First-principles data

Task: estimate the PBE0-D3(BJ)//ωB97X-D3(BJ) result for the gas-phase dissociative ionization e⁻ + TiH → Ti⁺ + H + 2 e⁻ (remark: not checked against measurements).
Answer: Eth (thermochemical, 0 K) 8.97 eV